Computed values

Cu6Hg3Sb4S12 in R3 was studied in r2SCAN, where its magnetic moment per atom equals 0.0 μ_B/atom.